- Zr$_{2}$TiV$_{6}$Mn$_{3}$ (space group Immm): DFT (r2SCAN) density ρ 6.836 g/cc, nearest-neighbor distance averaged over all atoms 2.524 Å, cell parameter a 4.275 Å, unit cell dimension b 8.842 Å, lattice constant c 9.007 Å, average distance from Ti to its 14 nearest neighbors 2.784 Å
- KScSe2 (space group R3m), (11-20) surface, 5.9 Å film: DFT (r2SCAN) electron affinity (EA) 2.88 eV